First-principles data

compound  symmetry  method  total magnetic moment per atom [μ_B/atom]
Li2CaP2  I4/mmm  LAK  0.00
SrMn2F6  Pnma  r2SCAN+U  0.00
CaSc2Te4  P2/m  r2SCAN+rVV10  0.00
manganese(III) fluoride (MnF3)  C2/c  r2SCAN+U  1.00